Simulation summary

Task: estimate the PBE0-D3(BJ)/SMD//B3LYP-D4 with no outer waters and a literature proton hydration energy result for the dissociation of aqueous [Ni(C2H8N2)(H2O)4]²⁺ into [Ni(C2H8N2)(OH)(H2O)3]⁺ and H⁺ (ligand, in any protonation state: ethylenediamine) (remark: the same calculation in ωB97M-V/SMD missed its lab check; the method's mean absolute error on like measurements is 4.1 log units).
Answer: acid dissociation constant (pKa) at 25 °C 13.9

Task: estimate the ωB97M-V/SMD//B3LYP-D4 with no outer waters and a literature proton hydration energy result for the aqueous equilibrium [AsO2(HO2)2]⁻ + H2O ⇌ [AsO2(HO2)2(OH)]²⁻ + H⁺ (ligand, in any protonation state: peroxide) (remark: this method missed its lab check; the method's mean absolute error on like measurements is 4.1 log units).
Answer: acid dissociation constant (pKa) at 25 °C 11.5 and Δ_rG⦵(25 °C) 65.4 kJ mol⁻¹

Task: estimate the r2SCAN-D4/SMD//B3LYP-D4 with 12 explicit outer waters result for the aqueous equilibrium [In(C3H2O4)(H2O)4]⁺ ⇌ [In(C3H2O4)(OH)(H2O)3] + H⁺ (ligand, in any protonation state: malonate) (remark: the same calculation in ωB97M-V/SMD missed its lab check; the method's mean absolute error on like measurements is 2.6 log units).
Answer: acid dissociation constant (pKa) at 25 °C 2.7

Task: estimate the ωB97M-V/SMD//B3LYP-D4 with 12 explicit outer waters plus a DLPNO-CCSD(T) correction found without them result for the ionization equilibrium VOCl2(OH)(H2O)2 ⇄ H⁺ + VO2Cl2⁻ + 2 H2O in aqueous medium (remark: the same calculation in ωB97M-V/SMD missed its lab check; the method's mean absolute error on like measurements is 1.9 log units; a species may have a lower form; a large T1 diagnostic).
Answer: acid dissociation constant (pKa) at 25 °C -2.2

Task: estimate the PBE0-D3(BJ)/SMD//B3LYP-D4 with no outer waters and a literature proton hydration energy result for the aqueous deprotonation with ligand loss [GaCl2(H2O)4]⁺ → [GaCl2(OH)(H2O)2] + H2O + H⁺ (remark: the same calculation in ωB97M-V/SMD missed its lab check; the method's mean absolute error on like measurements is 4.1 log units).
Answer: acid dissociation constant (pKa) at 25 °C 0.0

Task: estimate the ωB97M-V/SMD//B3LYP-D4 with no outer waters and a literature proton hydration energy result for the aqueous-phase deprotonation step [MoOF4(HF)] → [MoOF5]⁻ + H⁺ (remark: this method missed its lab check; the method's mean absolute error on like measurements is 4.1 log units).
Answer: acid dissociation constant (pKa) at 25 °C -13.0 and Δ_rG⦵(25 °C) -74.3 kJ mol⁻¹

Q: What does ωB97M-V/SMD//B3LYP-D4 with no outer waters and a literature proton hydration energy give for the aqueous equilibrium [La(OH)3(H2O)4] ⇌ [La(OH)4(H2O)]⁻ + 2 H2O + H⁺ (remark: this method missed its lab check; the method's mean absolute error on like measurements is 4.1 log units)?
A: The acid dissociation constant (pKa) at 25 °C is 9.1 and the Δ_rG⦵(25 °C) is 52.1 kJ mol⁻¹.

Task: estimate the ωB97M-V/C-PCM//B3LYP-D4 with no outer waters and a literature proton hydration energy result for the acid dissociation equilibrium C2H5NO2 ⇌ H⁺ + C2H4NO2⁻ in aqueous solution (ligand, in any protonation state: acetohydroxamate) (remark: the same calculation in ωB97M-V/SMD missed its lab check).
Answer: acid dissociation constant (pKa) at 25 °C 17.8

Q: What does r2SCAN-D4/SMD//B3LYP-D4 with no outer waters and a literature proton hydration energy give for the aqueous conversion of Si(C2H3O2)(OH)3 and H2O into the Si(C2H3O2)(OH)4⁻ anion and H⁺ (ligand, in any protonation state: acetate) (remark: the same calculation in ωB97M-V/SMD missed its lab check; the method's mean absolute error on like measurements is 4.0 log units)?
A: The acid dissociation constant (pKa) at 25 °C is 8.6.

Task: estimate the PBE0-D3(BJ)/SMD//B3LYP-D4 with 12 explicit outer waters result for the aqueous deprotonation with ligand loss [Fe(C4H4O6)(H2O)4]⁺ → [Fe(C4H3O6)(H2O)3] + H2O + H⁺ (ligand, in any protonation state: L-tartrate) (remark: the same calculation in ωB97M-V/SMD missed its lab check; the method's mean absolute error on like measurements is 2.2 log units).
Answer: acid dissociation constant (pKa) at 25 °C 1.6

Task: estimate the LC-ωPBE-D3(BJ)/SMD//B3LYP-D4 with no outer waters and a literature proton hydration energy result for the dissociation of aqueous [Ni(C6H5N3)(H2O)5]²⁺ into [Ni(C6H4N3)(H2O)5]⁺ and H⁺ (ligand, in any protonation state: benzotriazole) (remark: the same calculation in ωB97M-V/SMD missed its lab check; the method's mean absolute error on like measurements is 4.1 log units).
Answer: acid dissociation constant (pKa) at 25 °C 8.4

Task: estimate the ωB97M-V/SMD//B3LYP-D4 with no outer waters and a literature proton hydration energy result for the deprotonation of [CoCl2(H2O)4] in water to give [CoCl2(OH)(H2O)2]⁻, H2O and H⁺ (remark: this method missed its lab check; the method's mean absolute error on like measurements is 4.1 log units).
Answer: acid dissociation constant (pKa) at 25 °C 9.3 and Δ_rG⦵(25 °C) 52.8 kJ mol⁻¹

Q: What does ωB97M-V/SMD//B3LYP-D4 with 12 explicit outer waters give for the dissociation of [Ba(HO2)(H2O)8]⁺ into [Ba(HO2)(OH)(H2O)5], 2 H2O and H⁺ in aqueous solution (ligand, in any protonation state: peroxide) (remark: this method missed its lab check; the method's mean absolute error on like measurements is 1.6 log units)?
A: The acid dissociation constant (pKa) at 25 °C is 19.9 and the Δ_rG⦵(25 °C) is 113.4 kJ mol⁻¹.

Q: What does PBE0-D3(BJ)/SMD//B3LYP-D4 with 12 explicit outer waters give for the acid dissociation [CoF2(H2O)4]⁺ ⇌ [CoF2(OH)(H2O)3] + H⁺ in water (remark: the same calculation in ωB97M-V/SMD missed its lab check; the method's mean absolute error on like measurements is 2.2 log units)?
A: The acid dissociation constant (pKa) at 25 °C is 2.3.

Q: What does ωB97M-V/SMD//B3LYP-D4 with 12 explicit outer waters give for the acid dissociation equilibrium CH4S ⇌ H⁺ + CH3S⁻ in aqueous solution (ligand, in any protonation state: methanethiolate) (remark: the method's mean absolute error on like measurements is 1.1 log units; a structure keeps a stray imaginary mode)?
A: The acid dissociation constant (pKa) at 25 °C is 9.6 and the Δ_rG⦵(25 °C) is 54.9 kJ mol⁻¹.

Q: What does ωB97M-V/SMD//B3LYP-D4 with 12 explicit outer waters plus a DLPNO-CCSD(T) correction found without them give for the aqueous conversion of Sb(OH)3 and H2O into the Sb(OH)4⁻ anion and H⁺ (remark: the same calculation in ωB97M-V/SMD missed its lab check; the method's mean absolute error on like measurements is 1.9 log units)?
A: The acid dissociation constant (pKa) at 25 °C is 14.1.